Relaxed structures from a DFT study of Ce on Al's site in YAl3N4 (Cm)

They can include metastable forms and reference structures, such as a clean host or a free molecule. Learned potentials proposed many of the starting structures, and made any amorphous part.

A periodic cell (Al26CeN36Y9, charge -2, net moment 1 μB), relaxed in DD-RSH-CAM with forces of up to 0.18 eV/Å left:
72
Lattice="0 -9.8123 0 9.1326 0 5.0285 -8.6343 -4.9061 5.0669" pbc="T T T"
Y 0.03 -9.814 0.105
N 0.139 -4.905 1.239
N 0.165 -8.155 1.431
N 0.167 -1.656 1.441
Al 1.82 -4.905 2.031
Al 1.942 -8.062 2.079
Al 1.943 -1.747 2.087
Al -1.522 -8.091 2.278
Al -1.521 -1.721 2.286
Al -1.348 -4.908 2.371
N -1.826 -9.81 2.896
N -1.259 -6.524 3.325
N -1.259 -3.294 3.327
N 4.72 -8.19 3.382
N 4.723 -1.625 3.381
N 4.643 -4.908 3.511
N 1.578 -7.841 3.914
N 1.168 -4.906 3.867
N 1.591 -1.974 3.928
N -4.608 -9.81 3.983
N 7.24 -9.809 3.989
N -4.555 -6.531 4.001
N 7.197 -6.54 3.972
N -4.553 -3.278 4.002
N 7.198 -3.27 3.971
Ce 0.377 -9.818 4.239
Al 6.315 -8.157 4.397
Al 0.372 -6.522 4.379
Al 0.375 -3.291 4.381
Al 6.319 -1.652 4.395
Al -5.456 -11.441 4.49
Al -5.459 -8.18 4.491
Al -5.468 -4.904 4.523
Al 6.292 -4.904 4.48
Y -2.633 -9.81 5.045
Y 3.043 -4.903 5.014
Y -2.597 -13.024 5.081
Y 3.398 -8.14 5.137
Y -2.596 -6.601 5.081
Y 3.411 -1.67 5.142
N 5.889 -8.051 6.341
N 5.893 -1.758 6.34
N 3.382 -9.81 6.435
N 3.33 -6.458 6.433
N -2.53 -4.906 6.385
N 3.334 -3.354 6.436
N -5.791 -11.402 6.481
N -2.609 -11.41 6.467
N -5.792 -8.22 6.483
N -2.609 -8.215 6.468
N -5.812 -4.905 6.535
N 6.02 -4.906 6.482
N 0.105 -6.521 6.582
N 0.102 -3.29 6.576
N 0.147 -9.813 6.873
Al 5.036 -6.464 7.134
Al 5.039 -3.345 7.136
Al -0.875 -11.412 7.16
Al 5.252 -9.809 7.189
Al -0.873 -8.211 7.156
Al -0.845 -4.906 7.18
Al -4.071 -11.424 7.529
Al -4.071 -8.203 7.53
Al 1.878 -6.521 7.546
Al -4.034 -4.908 7.48
Al 1.879 -3.293 7.544
Al 1.937 -9.813 7.583
N 2.074 -11.485 8.533
N 2.073 -8.141 8.535
N 2.014 -4.906 8.585
Y 0.52 -11.479 10.052
Y 0.521 -8.14 10.056

A periodic cell (Al26CeN36Y9, charge -3, net moment 2 μB), relaxed in DD-RSH-CAM with forces of up to 0.20 eV/Å left:
72
Lattice="0 -9.8123 0 9.1326 0 5.0285 -8.6343 -4.9061 5.0669" pbc="T T T"
N 0.166 -4.894 1.062
N 0.17 -8.204 1.198
N 0.173 -1.613 1.223
Al 1.893 -4.92 1.817
Al 1.935 -8.165 1.892
Al 1.942 -1.642 1.908
Al -1.414 -4.916 2.113
Al -1.453 -8.189 2.182
Al -1.459 -1.602 2.191
N -1.323 -6.531 3.02
N -1.313 -3.275 3.043
N -1.473 -9.804 3.184
N 4.687 -8.175 3.381
N 4.678 -1.635 3.393
N 4.539 -4.914 3.464
N 1.252 -4.915 3.589
N 1.523 -7.983 3.691
N 1.509 -1.841 3.725
Al 0.389 -3.296 3.78
N -4.564 -9.811 3.936
N -4.404 -6.551 4.013
Al 0.333 -6.541 3.964
N -4.391 -3.262 4.016
N 6.982 -6.502 4.121
N 6.974 -3.314 4.118
N 6.981 -9.802 4.188
Al -5.355 -11.477 4.505
Al 6.205 -8.161 4.516
Al -5.36 -8.146 4.513
Al 6.212 -1.647 4.507
Ce 0.406 -9.76 4.622
Al -5.282 -4.911 4.557
Al 6.122 -4.904 4.551
Y -2.715 -9.805 5.024
Y 3.276 -8.091 5.037
Y -2.373 -6.567 5.046
Y 2.942 -4.909 5.021
Y -2.382 -3.274 5.039
Y 3.271 -1.711 5.045
N 3.228 -9.808 6.31
N -5.716 -11.441 6.408
N -2.529 -11.438 6.41
N -5.72 -8.19 6.425
N -2.554 -8.197 6.432
N 5.824 -8.167 6.439
N 3.298 -6.485 6.417
N -2.47 -4.917 6.416
N 3.296 -3.326 6.412
N 5.832 -1.641 6.442
N -5.695 -4.912 6.48
N 5.889 -4.901 6.474
Al 4.989 -9.806 7.099
Al 5.028 -3.304 7.147
N 0.102 -9.816 7.168
Al 5.032 -6.504 7.154
Al -0.953 -11.464 7.418
Al -0.944 -8.141 7.398
Al -4.051 -11.448 7.5
Al -4.062 -8.181 7.514
Al -3.994 -4.91 7.49
Al -0.927 -4.92 7.479
N 0.077 -13.092 7.552
Al 1.966 -13.098 7.706
Al 1.991 -9.812 7.687
N 0.092 -6.529 7.707
Al 1.974 -6.525 7.724
N 2.235 -11.449 8.576
N 2.237 -8.184 8.582
N 2.299 -4.895 8.64
Y 0.472 -11.5 9.88
Y 0.467 -8.096 9.86
Y 0.505 -4.923 9.874

A periodic cell (Al26CeN36Y9, charge -2, net moment 1 μB), relaxed in DD-RSH-CAM with forces of up to 0.13 eV/Å left:
72
Lattice="0 -9.8123 0 9.1326 0 5.0285 -8.6343 -4.9061 5.0669" pbc="T T T"
Y 0.045 -9.816 0.082
N 0.137 -4.929 1.266
N 0.152 -8.136 1.372
N 0.175 -1.665 1.403
Al 1.833 -4.907 2.035
Al 1.902 -8.063 2.075
Al 1.945 -1.736 2.064
Al -1.481 -8.104 2.288
Al -1.472 -1.7 2.315
Al -1.358 -4.938 2.387
N -1.72 -9.789 2.988
N -1.271 -3.321 3.318
N 4.766 -1.642 3.342
N 4.726 -8.17 3.388
N -1.263 -6.56 3.402
N 4.674 -4.883 3.47
N 1.493 -7.808 3.883
N 1.198 -4.881 3.875
N 1.555 -2.003 3.88
N -4.598 -9.814 4.015
N -4.59 -6.522 3.962
N -4.551 -3.269 3.982
N 7.203 -3.264 3.979
Ce 0.483 -9.881 4.415
Al 6.314 -8.151 4.408
Al 0.391 -6.461 4.384
Al 0.358 -3.297 4.373
Al 6.331 -1.639 4.407
Al -5.463 -11.448 4.491
Al -5.461 -8.174 4.483
Al -5.489 -4.886 4.482
Al 6.295 -4.908 4.475
Y -2.644 -9.847 5.015
Y 3.091 -4.882 4.996
Y -2.598 -13.013 5.073
Y 3.335 -8.196 5.07
Y -2.683 -6.531 5.074
Y 3.399 -1.607 5.07
N -2.51 -8.208 6.377
N 5.934 -8.064 6.361
N 3.316 -6.479 6.381
N -2.549 -4.875 6.392
N 3.336 -3.311 6.395
N 5.944 -1.724 6.363
N -5.794 -11.408 6.481
N -2.624 -11.401 6.465
N 3.454 -9.807 6.494
N -5.763 -8.214 6.463
N 0.092 -6.533 6.543
N -5.825 -4.896 6.485
N 6.013 -4.918 6.476
N 0.094 -3.28 6.563
N 0.161 -9.793 6.883
Al 5.013 -6.492 7.093
Al 5.039 -3.314 7.112
Al -0.89 -11.412 7.151
Al 5.231 -9.798 7.189
Al -0.849 -8.187 7.214
Al -0.856 -4.895 7.17
Al -4.079 -11.42 7.529
Al -4.006 -8.202 7.486
Al 1.887 -6.522 7.515
Al -4.071 -4.888 7.489
Al 1.885 -3.275 7.508
Al 1.983 -9.806 7.598
N 2.077 -11.481 8.525
N 2.064 -8.13 8.539
N 2.002 -4.896 8.533
N -1.385 -14.71 9.047
N -1.441 -11.44 9.027
Y 0.514 -11.466 10.028
Y 0.522 -8.165 10.076

A periodic cell (Al26CeN36Y9, charge -3, net moment 2 μB), relaxed in HSE06 with forces of up to 0.12 eV/Å left:
72
Lattice="0 -9.8123 0 9.1326 0 5.0285 -8.6343 -4.9061 5.0669" pbc="T T T"
N 0.165 -4.896 1.064
N 0.175 -8.211 1.202
N 0.171 -1.616 1.225
Al 1.887 -4.921 1.828
Al 1.937 -8.167 1.899
Al 1.94 -1.643 1.91
Al -1.416 -4.914 2.112
Al -1.45 -8.194 2.185
Al -1.46 -1.604 2.193
N -1.33 -6.531 3.017
N -1.323 -3.277 3.048
N -1.471 -9.808 3.182
N 4.69 -8.171 3.373
N 4.673 -1.633 3.393
N 4.528 -4.916 3.467
N 1.233 -4.922 3.604
N 1.533 -7.993 3.707
N 1.497 -1.831 3.729
Al 0.38 -3.292 3.797
N -4.561 -9.812 3.941
N -4.403 -6.551 4.017
Al 0.325 -6.563 3.978
N -4.388 -3.259 4.022
N 6.99 -6.497 4.117
N 6.974 -3.316 4.111
N 6.984 -9.802 4.18
Al -5.355 -11.476 4.509
Al 6.211 -8.157 4.511
Al -5.355 -8.147 4.522
Al 6.213 -1.649 4.508
Ce 0.408 -9.758 4.624
Al -5.276 -4.909 4.563
Al 6.117 -4.905 4.551
Y -2.708 -9.798 5.022
Y 3.292 -8.096 5.043
Y -2.372 -6.568 5.042
Y 2.935 -4.912 5.024
Y -2.381 -3.27 5.042
Y 3.265 -1.709 5.049
N 3.229 -9.807 6.315
N -5.719 -11.439 6.415
N -2.529 -11.428 6.405
N -5.726 -8.192 6.434
N -2.565 -8.194 6.432
N 5.829 -8.164 6.436
N 3.301 -6.486 6.418
N -2.471 -4.917 6.411
N 3.298 -3.327 6.409
N 5.834 -1.646 6.442
N -5.697 -4.912 6.483
N 5.887 -4.9 6.474
Al 5.002 -9.808 7.105
Al 5.028 -3.304 7.15
N 0.104 -9.809 7.152
Al 5.037 -6.505 7.157
Al -0.948 -11.457 7.405
Al -0.944 -8.136 7.38
N 0.082 -13.088 7.512
Al -4.051 -11.443 7.495
Al -4.067 -8.183 7.517
Al -3.996 -4.91 7.489
Al -0.924 -4.916 7.464
Al 1.966 -13.098 7.699
Al 1.987 -9.811 7.687
N 0.094 -6.525 7.684
Al 1.976 -6.524 7.72
N 2.231 -11.451 8.576
N 2.241 -8.182 8.582
N 2.305 -4.893 8.637
Y 0.476 -11.501 9.886
Y 0.464 -8.104 9.859
Y 0.506 -4.927 9.872

A periodic cell (Al26CeN36Y9, charge -1, atomic moments summing to 1.5 μB), relaxed in r2SCAN with forces of up to 0.11 eV/Å left:
72
Lattice="0 -9.8123 0 9.1326 0 5.0285 -8.6343 -4.9061 5.0669" pbc="T T T"
Y 0.044 -9.809 0.069
N 0.142 -4.904 1.302
N 0.15 -8.141 1.391
N 0.165 -1.652 1.415
Al 1.851 -4.907 2.044
Al 1.908 -8.086 2.065
Al 1.93 -1.729 2.07
Al -1.472 -8.119 2.324
Al -1.469 -1.678 2.33
Al -1.344 -4.904 2.424
N -1.635 -9.8 3.105
N 4.731 -8.185 3.38
N -1.249 -6.545 3.403
N 4.697 -4.903 3.447
N -1.242 -3.26 3.395
N 4.751 -1.637 3.36
N 1.496 -7.865 3.886
N 1.222 -4.909 3.89
N 1.532 -1.973 3.896
N -4.657 -9.815 3.976
N -4.6 -6.529 3.967
N 7.182 -6.549 3.977
N -4.591 -3.28 3.972
N 7.189 -3.26 3.986
Ce 0.447 -9.845 4.434
Al 6.319 -8.176 4.424
Al 0.396 -6.488 4.413
Al 0.398 -3.328 4.417
Al 6.329 -1.631 4.42
Al -5.492 -11.461 4.487
Al -5.489 -8.166 4.484
Al -5.505 -4.904 4.478
Al 6.305 -4.905 4.485
Y -2.73 -9.83 5.035
Y 3.125 -4.899 4.993
Y -2.662 -13.067 5.075
Y 3.329 -8.182 5.077
Y -2.675 -6.553 5.07
Y 3.367 -1.633 5.075
N -2.563 -11.431 6.426
N -2.524 -8.21 6.4
N 5.931 -8.107 6.392
N 3.334 -6.488 6.39
N -2.546 -4.906 6.402
N 3.34 -3.318 6.397
N 5.937 -1.696 6.392
N -5.781 -11.415 6.475
N 3.388 -9.813 6.458
N -5.766 -8.213 6.471
N 0.099 -6.545 6.524
N -5.826 -4.904 6.494
N 6.029 -4.905 6.495
N 0.097 -3.269 6.522
N 0.138 -9.809 6.899
Al 5.031 -6.496 7.114
Al 5.037 -3.312 7.12
Al -0.874 -11.425 7.197
Al 5.147 -9.807 7.168
Al -0.857 -8.193 7.218
Al -0.847 -4.905 7.158
Al -4.048 -11.438 7.516
Al -4.02 -8.195 7.496
Al 1.873 -6.53 7.504
Al -4.068 -4.905 7.481
Al 1.873 -3.28 7.502
Al 1.945 -9.811 7.604
N 2.047 -11.493 8.521
N 2.045 -8.13 8.526
N 1.992 -4.904 8.511
N -1.386 -4.903 9.036
Y 0.505 -11.454 10.06
Y 0.511 -8.153 10.079

A periodic cell (Al26CeN36Y9, charge +1), relaxed in HSE06 with forces of up to 0.14 eV/Å left:
72
Lattice="0 -9.8123 0 9.1326 0 5.0285 -8.6343 -4.9061 5.0669" pbc="T T T"
Y 0.046 -9.813 0.042
Y 0.005 -6.562 0.013
Y 0.006 -3.247 0.016
N 0.157 -4.906 1.317
N 0.148 -8.183 1.41
N 0.15 -1.626 1.417
Al 1.923 -8.115 2.036
Al 1.872 -4.906 2.044
Al 1.926 -1.696 2.039
Al -1.45 -8.14 2.373
Al -1.321 -4.908 2.442
Al -1.452 -1.672 2.373
N -1.482 -9.812 3.328
N 4.749 -8.182 3.374
N -1.216 -6.557 3.424
N 4.714 -4.907 3.438
N -1.214 -3.256 3.423
N 4.749 -1.632 3.372
N -4.736 -9.809 3.904
N 1.468 -7.988 3.914
N 1.284 -4.906 3.908
N 1.476 -1.828 3.918
N -4.603 -6.535 3.974
N 7.205 -6.55 3.979
N -4.602 -3.272 3.975
N 7.206 -3.259 3.979
Al 6.343 -8.187 4.417
Al 0.414 -6.481 4.441
Al 0.416 -3.332 4.441
Al 6.343 -1.623 4.414
Al -5.537 -11.473 4.459
Ce 0.429 -9.815 4.478
Al -5.538 -8.148 4.46
Al -5.507 -4.905 4.467
Al 6.323 -4.904 4.48
Y -2.882 -9.812 5.044
Y 3.185 -4.905 5.017
Y -2.673 -13.075 5.063
Y 3.368 -8.126 5.066
Y -2.675 -6.547 5.063
Y 3.375 -1.686 5.07
N 3.27 -9.811 6.339
N -2.532 -11.415 6.379
N -2.531 -8.209 6.379
N 5.944 -8.158 6.432
N 3.352 -6.496 6.4
N -2.535 -4.905 6.384
N 3.353 -3.317 6.402
N 5.943 -1.651 6.431
N -5.773 -11.424 6.476
N -5.773 -8.2 6.476
N 0.108 -6.548 6.493
N -5.813 -4.905 6.515
N 6.045 -4.905 6.511
N 0.107 -3.262 6.492
N 0.102 -9.812 6.763
Al 5.024 -9.81 7.109
Al 5.05 -6.499 7.135
Al -0.839 -4.905 7.137
Al 5.05 -3.312 7.136
Al -0.871 -11.45 7.204
Al -0.87 -8.173 7.204
Al -4.01 -11.442 7.501
Al -4.01 -8.185 7.501
Al 1.868 -6.532 7.495
Al -4.029 -4.907 7.475
Al 1.867 -3.282 7.495
Al 1.904 -9.813 7.585
N 1.988 -11.486 8.507
N 1.987 -8.14 8.508
N 1.991 -4.907 8.501
N -1.373 -4.904 9.019

A periodic cell (Al26CeN36Y9, atomic moments summing to 0.9 μB), relaxed in HSE06 with forces of up to 0.10 eV/Å left:
72
Lattice="0 -9.8123 0 9.1326 0 5.0285 -8.6343 -4.9061 5.0669" pbc="T T T"
Y 0.058 -9.807 0.046
N 0.161 -4.902 1.297
N 0.15 -8.17 1.402
N 0.15 -1.632 1.402
Al 1.875 -4.9 2.03
Al 1.927 -8.094 2.05
Al 1.927 -1.707 2.052
Al -1.467 -8.145 2.349
Al -1.467 -1.663 2.349
Al -1.312 -4.905 2.432
N -1.611 -9.81 3.243
N 4.757 -8.183 3.36
N -1.216 -6.557 3.403
N 4.713 -4.903 3.432
N -1.216 -3.252 3.403
N 4.756 -1.623 3.359
N -4.739 -9.805 3.914
N 1.539 -7.916 3.896
N 1.262 -4.9 3.883
N 1.538 -1.886 3.897
N -4.585 -6.527 3.968
N 7.196 -6.548 3.981
N -4.584 -3.269 3.968
N 7.196 -3.249 3.981
Al 6.342 -8.182 4.411
Al 0.433 -6.492 4.408
Al 0.433 -3.31 4.409
Al 6.34 -1.617 4.41
Al -5.526 -11.471 4.46
Ce 0.407 -9.808 4.479
Al -5.526 -8.139 4.461
Al -5.496 -4.899 4.469
Al 6.319 -4.899 4.478
Y -2.883 -9.807 5.031
Y 3.158 -4.902 4.99
Y -2.654 -13.067 5.056
Y 3.385 -8.133 5.07
Y -2.654 -6.547 5.056
Y 3.385 -1.675 5.07
N -2.524 -11.409 6.377
N 3.3 -9.809 6.368
N -2.524 -8.205 6.375
N 5.934 -8.135 6.402
N 3.355 -6.479 6.392
N -2.529 -4.9 6.376
N 3.355 -3.326 6.392
N 5.933 -1.666 6.401
N -5.763 -11.415 6.46
N -5.761 -8.199 6.46
N 0.111 -6.541 6.495
N -5.811 -4.901 6.499
N 6.052 -4.901 6.503
N 0.111 -3.257 6.495
N 0.112 -9.805 6.864
Al 5.067 -9.807 7.123
Al 5.052 -6.488 7.121
Al -0.831 -4.899 7.133
Al 5.052 -3.313 7.121
Al -0.862 -11.43 7.211
Al -0.863 -8.181 7.21
Al -4.009 -11.44 7.493
Al -4.008 -8.178 7.492
Al 1.875 -6.524 7.489
Al -4.032 -4.903 7.46
Al 1.875 -3.282 7.488
Al 1.914 -9.809 7.595
N 2.008 -11.495 8.51
N 2.008 -8.122 8.511
N 2.003 -4.902 8.501
N -1.365 -4.899 9.019
Y 0.504 -11.466 10.089
Y 0.503 -8.151 10.089

A periodic cell (Al26CeN36Y9, charge -1, atomic moments summing to 1.5 μB), relaxed in HSE06 with forces of up to 0.13 eV/Å left:
72
Lattice="0 -9.8123 0 9.1326 0 5.0285 -8.6343 -4.9061 5.0669" pbc="T T T"
Y 0.056 -9.813 0.066
N 0.135 -4.908 1.304
N 0.156 -8.153 1.39
N 0.158 -1.661 1.392
Al 1.848 -4.907 2.047
Al 1.918 -8.082 2.07
Al 1.92 -1.731 2.07
Al -1.459 -8.131 2.335
Al -1.46 -1.682 2.335
Al -1.348 -4.907 2.433
N -1.611 -9.812 3.138
N 4.749 -8.169 3.367
N -1.259 -6.552 3.413
N -1.257 -3.262 3.412
N 4.752 -1.643 3.365
N 4.695 -4.905 3.45
N 1.501 -7.833 3.89
N 1.226 -4.906 3.896
N 1.511 -1.986 3.893
N -4.646 -9.811 3.985
N -4.597 -6.531 3.965
N 7.191 -6.548 3.984
N -4.595 -3.277 3.967
N 7.192 -3.262 3.985
Al 6.329 -8.178 4.423
Al 0.391 -6.478 4.417
Al 0.392 -3.335 4.418
Al 6.33 -1.633 4.421
Al -5.496 -11.46 4.483
Ce 0.489 -9.822 4.465
Al -5.495 -8.162 4.483
Al -5.511 -4.904 4.469
Al 6.303 -4.906 4.486
Y -2.74 -9.811 5.019
Y 3.125 -4.904 4.993
Y -2.68 -13.074 5.078
Y 3.346 -8.193 5.053
Y -2.683 -6.548 5.079
Y 3.354 -1.617 5.055
N -2.536 -11.414 6.394
N -2.535 -8.209 6.393
N 5.945 -8.117 6.398
N 3.334 -6.499 6.378
N -2.553 -4.905 6.403
N 3.333 -3.311 6.38
N 5.944 -1.693 6.397
N -5.772 -11.413 6.473
N 3.378 -9.812 6.463
N -5.77 -8.212 6.473
N 0.094 -6.547 6.524
N -5.831 -4.906 6.481
N 6.027 -4.906 6.498
N 0.093 -3.264 6.522
N 0.128 -9.812 6.89
Al 5.029 -6.503 7.11
Al 5.028 -3.308 7.111
Al -0.868 -11.428 7.212
Al 5.142 -9.81 7.165
Al -0.867 -8.195 7.212
Al -0.849 -4.906 7.157
Al -4.025 -11.428 7.503
Al -4.024 -8.195 7.504
Al 1.877 -6.533 7.495
Al -4.08 -4.905 7.492
Al 1.877 -3.276 7.495
Al 1.94 -9.811 7.604
N 2.035 -11.491 8.532
N 2.035 -8.129 8.532
N 1.988 -4.903 8.503
N -1.374 -4.905 9.039
Y 0.505 -11.462 10.078
Y 0.506 -8.165 10.078

A periodic cell (Al26CeN36Y9, charge -3, atomic moments summing to 1.6 μB), relaxed in HSE06 with forces of up to 0.15 eV/Å left:
72
Lattice="0 -9.8123 0 9.1326 0 5.0285 -8.6343 -4.9061 5.0669" pbc="T T T"
Y 0.02 -9.814 0.103
N 0.129 -4.903 1.23
N 0.172 -8.149 1.413
N 0.165 -1.679 1.397
Al 1.808 -4.905 2.039
Al 1.941 -8.076 2.078
Al 1.927 -1.75 2.075
Al -1.5 -8.093 2.285
Al -1.387 -4.902 2.339
Al -1.494 -1.725 2.293
N -1.812 -9.814 2.876
N -1.296 -6.502 3.293
N -1.297 -3.315 3.312
N 4.721 -8.182 3.378
N 4.712 -1.626 3.385
N 4.621 -4.907 3.506
N 1.569 -7.808 3.89
N 1.136 -4.914 3.871
N 1.56 -2.027 3.877
N 7.225 -9.808 4
N -4.547 -6.532 3.994
N 7.199 -6.531 3.97
N -4.55 -3.276 3.993
N 7.184 -3.278 3.964
N -4.539 -9.814 4.066
Al 0.337 -6.536 4.333
Ce 0.462 -9.797 4.384
Al 6.31 -8.149 4.408
Al 0.34 -3.285 4.358
Al 6.302 -1.66 4.413
Al -5.434 -11.434 4.507
Al -5.428 -8.189 4.51
Al -5.464 -4.904 4.514
Al 6.271 -4.904 4.475
Y -2.533 -9.815 5.028
Y 3.02 -4.906 5.008
Y -2.599 -13.014 5.081
Y 3.351 -11.414 5.112
Y 3.384 -8.205 5.128
Y -2.589 -6.603 5.078
N 5.919 -8.041 6.34
N 5.924 -1.77 6.344
N 3.311 -6.474 6.416
N -2.541 -4.903 6.379
N 3.307 -3.33 6.409
N -5.796 -11.408 6.478
N -2.612 -11.397 6.472
N -5.794 -8.224 6.479
N -2.619 -8.223 6.468
N -5.814 -4.91 6.507
N 5.989 -4.903 6.459
N 3.512 -9.814 6.552
N 0.095 -6.518 6.636
N 0.091 -3.287 6.597
N 0.172 -9.804 6.87
Al 5.024 -6.478 7.113
Al 5.019 -3.324 7.108
Al -0.874 -11.418 7.161
Al 5.307 -9.819 7.227
Al -0.88 -8.192 7.155
Al -0.859 -4.904 7.196
Al -4.086 -11.418 7.53
Al -4.089 -8.204 7.531
Al 1.876 -6.523 7.548
Al -4.058 -4.908 7.484
Al 1.876 -3.284 7.541
Al 1.994 -9.809 7.598
N 2.086 -11.479 8.545
N 2.098 -8.143 8.549
N 2.012 -4.899 8.586
Y 0.519 -11.478 10.049
Y 0.512 -8.154 10.028

A periodic cell (Al26CeN36Y9, charge -2, atomic moments summing to 2 μB), relaxed in HSE06 with forces of up to 0.16 eV/Å left:
72
Lattice="0 -9.8123 0 9.1326 0 5.0285 -8.6343 -4.9061 5.0669" pbc="T T T"
Y 0.022 -9.811 0.11
N 0.141 -4.905 1.241
N 0.167 -8.155 1.433
N 0.169 -1.656 1.437
Al 1.823 -4.905 2.039
Al 1.944 -8.076 2.079
Al 1.946 -1.737 2.081
Al -1.515 -8.092 2.29
Al -1.517 -1.72 2.289
Al -1.345 -4.905 2.379
N -1.827 -9.813 2.911
N -1.261 -6.521 3.333
N -1.261 -3.289 3.335
N 4.715 -8.192 3.379
N 4.717 -1.62 3.378
N 4.644 -4.905 3.509
N 1.582 -7.858 3.916
N 1.168 -4.907 3.874
N 1.588 -1.96 3.92
N -4.601 -9.812 4.005
N -4.553 -6.531 4
N 7.203 -6.539 3.968
N -4.552 -3.278 4
N 7.203 -3.272 3.969
Ce 0.366 -9.818 4.232
Al 6.314 -8.157 4.397
Al 0.374 -6.533 4.395
Al 0.376 -3.284 4.396
Al 6.316 -1.655 4.395
Al -5.456 -11.442 4.493
Al -5.455 -8.18 4.493
Al -5.472 -4.905 4.513
Al 6.295 -4.905 4.481
Y 3.049 -4.905 5.007
Y -2.601 -13.022 5.082
Y -2.625 -9.809 5.052
Y 3.395 -8.142 5.142
Y -2.6 -6.604 5.08
Y 3.402 -1.671 5.144
N 5.899 -8.053 6.343
N 5.899 -1.758 6.34
N 3.329 -6.455 6.432
N -2.532 -4.907 6.376
N 3.329 -3.357 6.434
N -5.794 -11.405 6.482
N -2.611 -11.406 6.469
N 3.411 -9.812 6.463
N -5.793 -8.219 6.48
N -2.61 -8.217 6.47
N -5.808 -4.906 6.519
N 6.025 -4.906 6.486
N 0.1 -6.522 6.561
N 0.098 -3.289 6.558
N 0.158 -9.811 6.849
Al 5.038 -6.468 7.129
Al 5.038 -3.343 7.13
Al -0.87 -11.41 7.151
Al 5.263 -9.811 7.208
Al -0.869 -8.212 7.151
Al -0.847 -4.906 7.172
Al -4.079 -11.423 7.532
Al -4.078 -8.2 7.531
Al 1.868 -6.52 7.537
Al -4.038 -4.906 7.471
Al 1.867 -3.289 7.537
Al 1.942 -9.811 7.588
N 2.067 -11.486 8.535
N 2.069 -8.135 8.534
N 1.997 -4.904 8.581
N -1.395 -4.905 9.05
Y 0.516 -11.48 10.057
Y 0.518 -8.143 10.056

A periodic cell (Al26CeN36Y9, charge +1), relaxed in DD-RSH-CAM with forces of up to 0.16 eV/Å left:
72
Lattice="0 -9.8123 0 9.1326 0 5.0285 -8.6343 -4.9061 5.0669" pbc="T T T"
Y 0.042 -9.812 0.025
Y 0.006 -6.559 0.005
Y 0.006 -3.255 0.006
N 0.153 -4.907 1.316
N 0.145 -8.182 1.387
N 0.146 -1.629 1.389
Al 1.911 -8.117 2.036
Al 1.864 -4.906 2.048
Al 1.912 -1.693 2.038
Al -1.431 -8.146 2.38
Al -1.322 -4.907 2.441
Al -1.432 -1.667 2.38
N -1.428 -9.812 3.363
N 4.755 -8.181 3.378
N -1.212 -6.555 3.427
N 4.715 -4.906 3.44
N -1.212 -3.258 3.426
N 4.755 -1.631 3.377
N -4.728 -9.811 3.905
N 1.458 -8.002 3.917
N 1.29 -4.905 3.917
N 1.461 -1.811 3.92
N 7.205 -6.551 3.981
N -4.601 -6.535 3.975
N -4.6 -3.273 3.976
N 7.205 -3.258 3.981
Al 6.344 -8.188 4.421
Al 0.416 -6.481 4.435
Al 0.417 -3.33 4.436
Al 6.345 -1.622 4.42
Al -5.536 -11.474 4.461
Ce 0.442 -9.813 4.526
Al -5.536 -8.148 4.462
Al -5.509 -4.904 4.466
Al 6.32 -4.905 4.479
Y -2.877 -9.812 5.036
Y 3.189 -4.906 5.018
Y 3.364 -8.126 5.053
Y -2.676 -6.548 5.056
Y -2.675 -3.264 5.056
Y 3.366 -1.687 5.054
N 3.26 -9.812 6.326
N -2.539 -11.416 6.371
N -2.539 -8.209 6.37
N 5.951 -8.166 6.447
N 3.353 -6.503 6.392
N -2.54 -4.906 6.373
N 3.353 -3.311 6.393
N 5.95 -1.644 6.447
N -5.78 -11.425 6.482
N -5.78 -8.198 6.481
N 0.105 -6.551 6.498
N -5.816 -4.905 6.518
N 6.04 -4.905 6.514
N 0.104 -3.26 6.498
N 0.096 -9.813 6.771
Al 5.012 -9.811 7.106
Al 5.046 -6.503 7.135
Al -0.847 -4.905 7.133
Al 5.047 -3.307 7.136
Al -0.886 -11.452 7.208
Al -0.885 -8.171 7.208
Al -4.009 -11.442 7.499
Al -4.009 -8.183 7.499
Al 1.874 -6.533 7.494
Al -4.026 -4.907 7.473
Al 1.874 -3.28 7.494
Al 1.909 -9.812 7.588
N 1.995 -11.482 8.508
N 1.995 -8.142 8.508
N 1.997 -4.906 8.497
N -1.376 -4.904 9.015

A periodic cell (Al26CeN36Y9, atomic moments summing to 1 μB), relaxed in DD-RSH-CAM:
72
Lattice="0 -9.8123 0 9.1326 0 5.0285 -8.6343 -4.9061 5.0669" pbc="T T T"
Y 0.06 -9.809 0.036
N 0.158 -4.905 1.291
N 0.148 -8.173 1.389
N 0.146 -1.637 1.384
Al 1.87 -4.902 2.026
Al 1.919 -1.71 2.046
Al 1.92 -8.093 2.051
Al -1.462 -1.658 2.347
Al -1.459 -8.152 2.351
Al -1.31 -4.904 2.43
N -1.597 -9.814 3.248
N 4.761 -8.18 3.361
N -1.214 -6.558 3.406
N 4.713 -4.9 3.438
N -1.215 -3.251 3.405
N 4.76 -1.62 3.361
N -4.735 -9.806 3.907
N 1.546 -7.906 3.896
N 1.27 -4.9 3.884
N 1.54 -1.894 3.887
N 7.194 -6.551 3.99
N -4.577 -6.528 3.971
N -4.577 -3.27 3.97
N 7.191 -3.248 3.991
Al 6.34 -8.185 4.413
Al 0.438 -6.488 4.396
Al 0.437 -3.314 4.395
Al 6.339 -1.615 4.413
Al -5.524 -11.473 4.461
Ce 0.404 -9.807 4.515
Al -5.523 -8.139 4.461
Al -5.494 -4.9 4.468
Al 6.316 -4.9 4.483
Y -2.88 -9.806 5.02
Y 3.159 -4.905 4.991
Y 3.388 -8.125 5.064
Y -2.651 -6.544 5.053
Y -2.652 -3.253 5.053
Y 3.381 -1.681 5.06
N 3.277 -9.811 6.347
N -2.524 -11.403 6.369
N -2.525 -8.207 6.367
N 5.932 -8.141 6.409
N 3.355 -6.482 6.386
N -2.53 -4.898 6.367
N 3.353 -3.325 6.385
N 5.929 -1.663 6.407
N -5.763 -11.415 6.461
N -5.762 -8.201 6.46
N 0.109 -6.544 6.503
N -5.811 -4.901 6.502
N 6.048 -4.902 6.508
N 0.108 -3.253 6.501
N 0.107 -9.801 6.904
Al 5.049 -9.809 7.116
Al 5.047 -6.491 7.123
Al -0.836 -4.899 7.132
Al 5.046 -3.312 7.122
Al -0.874 -11.426 7.223
Al -0.877 -8.181 7.224
Al -4.003 -11.437 7.492
Al -4.003 -8.176 7.492
Al 1.88 -6.524 7.488
Al -4.028 -4.9 7.457
Al 1.878 -3.278 7.488
Al 1.917 -9.806 7.603
N 2.014 -11.495 8.517
N 2.016 -8.118 8.517
N 2.009 -4.9 8.5
N -1.363 -4.899 9.02
Y 0.505 -11.465 10.085
Y 0.503 -8.158 10.081
